We ran DFT-r2SCAN on Cs2Tl3AgF12 [R-3m] and found that its mean Bader atomic volume of cesium is 41.3 Å3, its mean Bader atomic volume of thallium is 15.3 Å3, its mean Bader atomic volume of silver is 20.9 Å3 and its mean Bader atomic volume of fluorine is 17.1 Å3.
We ran DFT-r2SCAN on InPt₂Zr₂ [P4/mbm] and found that its mean Bader atomic volume of zirconium is 13.6 Å3, its mean Bader atomic volume of platinum is 24.1 Å3 and its mean Bader atomic volume of indium is 22.2 Å3.
When Cu₂PbCaF₈ [I-4] is calculated with r²SCAN+U, the mean Bader atomic volume of calcium is 11.3 Å3, the mean Bader atomic volume of lead is 19.4 Å3, the mean Bader atomic volume of copper is 11.6 Å3 and the mean Bader atomic volume of fluorine is 14.0 Å3.
When ordered Hf₀.₇₅Zr₀.₂₅O₂ [P1] is calculated with DFT-r2SCAN, the mean Bader atomic volume of hafnium is 9.8 Å3, the mean Bader atomic volume of zirconium is 9.9 Å3 and the mean Bader atomic volume of oxygen is 11.9 Å3.